Calculated properties

With DFT (r2SCAN), we obtain for a (0001) slab of ZnAg3 (P6_3/mmc) (11.6 Å slab) a mean distance to the nearest neighbour of 2.834 Å, a distance between the film's outermost nuclei of 9.440 Å and a shortest distance between two atoms of 2.820 Å.